LaFeAsO (P4/nmm) by r2SCAN meta-GGA → maximum atomic magnetic moment μ_max 2.91 μ_B, saturation magnetic polarisation Js 0.00 T, magnetic energy difference ΔE = E_other − EFM (lowest-energy other order) -332 meV per magnetic atom; vs observed: ordered moment = 0.6 μB (for Fe, neutron powder diffraction)
LiFe2P2 (I4/mmm) by r2SCAN meta-GGA (remark: the magnetic order is undecided) → maximum atomic magnetic moment μ_max 0.86 μ_B, saturation magnetic polarisation Js 0.31 T, magnitude of the spin polarisation of the Fermi-level density of states 6 %, magnetic energy difference ΔE = E_other − EFM (lowest-energy other order) 4 meV per magnetic atom